Compound & Symmetry & Case & Functional & Relative energy E$_{rel}$ (reference: R3 ordering) [meV per atom] \\
\hline
ordered Al$_{1.5}$Ga$_{0.5}$O$_{3}$ & R32 & R32 order with 46% unlike pairs & MACE-MPA-0 (machine-learned potential) & 1.659 \\